First-principles data

We ran GGA-PBEsol on a lone C ad-atom on Ir(110) and found that its distance to the closest Ir atom at the transition state for the easiest surface hop is 1.97 angstrom, its elevation above the unadsorbed surface's outermost atom at the activated state of the easiest hop is 0.65 angstrom, its Bader partial charge at the lowest-barrier hop's transition state is -0.52 e and its Hirshfeld spin moment (absolute value) of the diffusing adatom at the top of the lowest hopping barrier is 0.00 μ_B.